DFT results

Task: estimate the r2SCAN on HSE06 geometries result for a Ni-for-Zr substitution (Ni_Zr) in m-ZrO2 (charge +1, spin 1/2, about C1 symmetry, nucleus: Zr with 7 O at 2.04 to 2.42 Å, 2.42 Å from the atom with the most spin) (remark: hardly checked against measurements for such a metal; a lower, rearranged state exists; the isotropic part lacks core polarization; in a test radical the isotropic part was over 25% off the all-electron value).
Answer: axial ⁹¹Zr hyperfine coupling b (A∥ = a + 2b) 0.32 MHz